Calculated properties

formula  space group  system  functional  E$_{vac}$ − E$_F$ [eV]
TaCuSi  Pnma  (001)-oriented surface  r²SCAN  4.5